Calculated properties

formula & symmetry & system & method & remark & result \\
\hline
C₂CsCu & P4₂/mmc, tetragonal & substitutional N on the C site, 1 in 16 & GGA-PBEsol & doubtful & total spin magnetic moment of the cell 0.247 Bohr magnetons; highest spin magnetic moment among all atomic sites 0.012 Bohr magnetons \\
AlGa₃Se₃Te & P3m1, trigonal & substitutional Br on the Te site (next to 3 Al), 1 in 6 & rVV10 & doubtful & total spin magnetic moment of the cell 0.500 Bohr magnetons; highest spin magnetic moment among all atomic sites 0.034 Bohr magnetons \\
As₂Ba₂Ca₂O & I4/mmm, tetragonal & substitutional Ge on the As site, 1 in 10 & TASK & - & total spin magnetic moment of the cell 1 Bohr magnetons; highest spin magnetic moment among all atomic sites 0.301 Bohr magnetons \\
CuBiMo2O8 & P1 & neutral Bi interstitial, 36-atom cell & GGA-PBEsol & - & total spin magnetic moment of the cell 1 Bohr magnetons; highest spin magnetic moment among all atomic sites 0.364 Bohr magnetons \\
Cu2CdSiS2Se2 & Fmm2 & Sb substituting for Se, 1 in 8 & GGA-PBEsol & doubtful: the moment doesn't fit the electron count, so bands are partly filled on this k-mesh & total spin magnetic moment of the cell 0.555 Bohr magnetons; highest spin magnetic moment among all atomic sites 0.089 Bohr magnetons \\
SbSeCl & P21/m & neutral Se-on-Sb antisite, 24-atom cell & r2SCAN+D3(BJ) & doubtful: it relaxed to a cell whose proportions differ from the given one's by over 8% & total spin magnetic moment of the cell 1 Bohr magnetons; highest spin magnetic moment among all atomic sites 0.255 Bohr magnetons \\
MgSiO3 post-perovskite & Cmcm & Cr substituting for Si, 16.7% Cr & r2SCAN+rVV10 & - & total spin magnetic moment of the cell 2 Bohr magnetons; highest spin magnetic moment among all atomic sites 1.820 Bohr magnetons \\
Cu₂S₄SiSr & I4̄2m, tetragonal & substitutional In on the Si site, 1 in 4 & r²SCAN & doubtful & total spin magnetic moment of the cell 0.926 Bohr magnetons \\
As₄In₈P₃Sb & R3m, rhombohedral & neutral vacancy on the P sublattice (site 1 of 3), 48-atom cell & GGA-PBEsol & doubtful: this method may have relaxed the cell to another structure than the given one & total spin magnetic moment of the cell 0.374 Bohr magnetons; highest spin magnetic moment among all atomic sites 0.028 Bohr magnetons \\
CsF₆HPt & C2, monoclinic & neutral interstitial F, 36-atom cell & r2SCAN+rVV10 & - & total spin magnetic moment of the cell 1 Bohr magnetons; highest spin magnetic moment among all atomic sites 0.253 Bohr magnetons \\
AgF₆TlV & F4̄3m, cubic & neutral vacancy on the Tl sublattice, 36-atom cell & HSEsol & - & total spin magnetic moment of the cell 3 Bohr magnetons; highest spin magnetic moment among all atomic sites 0.778 Bohr magnetons \\
LiS₂Y & I4₁/amd, tetragonal & neutral Li antisite on the Y site, 32-atom cell & EV93 & doubtful: the moment doesn't fit the electron count, so bands are partly filled on this k-mesh & total spin magnetic moment of the cell 0.960 Bohr magnetons; highest spin magnetic moment among all atomic sites 0.085 Bohr magnetons \\
Te₈Ti₃Zr & - & substitutional I on the Te site (next to 3 Ti) in a sheet, 1 in 24 & r2SCAN+rVV10 & doubtful & total spin magnetic moment of the cell 0.500 Bohr magnetons; highest spin magnetic moment among all atomic sites 0.085 Bohr magnetons \\
3R-CuLaO₂ & - & substitutional vanadium on the Cu site, 1 in 8 & r2SCAN+rVV10 & - & total spin magnetic moment of the cell 2 Bohr magnetons \\
S₂Si & P2₁/c, monoclinic & substitutional Bi on the S site (site 2 of 2), 1 in 24 & rVV10 & - & total spin magnetic moment of the cell 1 Bohr magnetons; highest spin magnetic moment among all atomic sites 0.304 Bohr magnetons \\
Sc4Al3N7 & Cm & neutral Sc vacancy (site 1 of 4), 42-atom cell & GGA-PBEsol & doubtful & total spin magnetic moment of the cell 0.450 Bohr magnetons; highest spin magnetic moment among all atomic sites 0.048 Bohr magnetons \\
Al₂BaS₂Se₂ & Cccm, orthorhombic & substitutional As on the S site, 1 in 8 & r²SCAN & - & total spin magnetic moment of the cell 1 Bohr magnetons; highest spin magnetic moment among all atomic sites 0.395 Bohr magnetons \\
In2Al3N5 & I-4m2 & C substituting for N (site 3 of 3), 1 in 25 & GGA-PBEsol & - & total spin magnetic moment of the cell 1 Bohr magnetons; highest spin magnetic moment among all atomic sites 0.337 Bohr magnetons \\
C₂CsNa & Pbcm, orthorhombic & substitutional N on the C site (5-fold site), 1 in 16 & GGA-PBEsol & doubtful: the cell isn't fully relaxed & total spin magnetic moment of the cell 0.110 Bohr magnetons; highest spin magnetic moment among all atomic sites 0.006 Bohr magnetons \\
P₂S₁₅Se₁₃Sn₁₂Ti₃ & Cm, monoclinic & far pair & HSE06+D3(BJ) & doubtful: a missing or small moment may come from starting with too little spin, or none & total spin magnetic moment of the cell 0.000 Bohr magnetons; highest spin magnetic moment among all atomic sites 0.000 Bohr magnetons \\
InPO4 & I41/amd & Cd substituting for In, 1 in 6 & GGA-PBEsol & doubtful: the moment doesn't fit the electron count, so bands are partly filled on this k-mesh & total spin magnetic moment of the cell 0.586 Bohr magnetons; highest spin magnetic moment among all atomic sites 0.053 Bohr magnetons \\
SnGe4SiN8 & I-4 & neutral Ge vacancy, 28-atom cell & TM & - & total spin magnetic moment of the cell 4 Bohr magnetons; highest spin magnetic moment among all atomic sites 0.534 Bohr magnetons \\
perovskite H₃LiNi & - & substitutional N on the H site, 1 in 24 & HSE & doubtful: the k-mesh, or the interpolation on it, may be too coarse & total spin magnetic moment of the cell 2.005 Bohr magnetons; highest spin magnetic moment among all atomic sites 0.765 Bohr magnetons \\
As₂CaGa₂O₇ & R32, rhombohedral & substitutional N on the O site (2-fold site), 1 in 21 & WC & - & total spin magnetic moment of the cell 1 Bohr magnetons; highest spin magnetic moment among all atomic sites 0.307 Bohr magnetons \\
CuIn4AlSe8 & P-42m & Sb substituting for Se (next to 1 Cu and 2 In), 1 in 16 & r²SCAN & doubtful & total spin magnetic moment of the cell 0.333 Bohr magnetons; highest spin magnetic moment among all atomic sites 0.093 Bohr magnetons \\
ZrSe2I2 & - & P substituting for Se (site 1 of 2) in a sheet, 1 in 12 & WC & - & total spin magnetic moment of the cell 1 Bohr magnetons; highest spin magnetic moment among all atomic sites 0.340 Bohr magnetons \\
H₄PtSr & Immm, orthorhombic & neutral Cu interstitial, 36-atom cell & r²SCAN & doubtful & total spin magnetic moment of the cell 0.175 Bohr magnetons; highest spin magnetic moment among all atomic sites 0.013 Bohr magnetons \\
CdRbTbTe₃ & Cmcm, orthorhombic & neutral vacancy on the Te sublattice (4-fold site), 36-atom cell & r²SCAN & not the ground state & total spin magnetic moment of the cell 36 Bohr magnetons; highest spin magnetic moment among all atomic sites 5.819 Bohr magnetons \\
LiAlP2S6 & - & Se substituting for P in a sheet, 1 in 8 & MS0 & - & total spin magnetic moment of the cell 1 Bohr magnetons; highest spin magnetic moment among all atomic sites 0.345 Bohr magnetons \\
Ag₂O₄SiZn & Pc, monoclinic & substitutional Re on the Zn site, 1 in 4 & GGA-PBEsol & doubtful: two programs disagree under PBEsol & total spin magnetic moment of the cell 3 Bohr magnetons; highest spin magnetic moment among all atomic sites 1.294 Bohr magnetons \\
cubic perovskite Cl₃MgRb & - & neutral vacancy on the Cl sublattice, 40-atom cell & mTASK & - & total spin magnetic moment of the cell 1 Bohr magnetons; highest spin magnetic moment among all atomic sites 0.031 Bohr magnetons \\
ecandrewsite (O₃TiZn) & - & substitutional Ga on the Zn site, 1 in 8 & DFT-LDA & - & total spin magnetic moment of the cell 0.995 Bohr magnetons; highest spin magnetic moment among all atomic sites 0.144 Bohr magnetons \\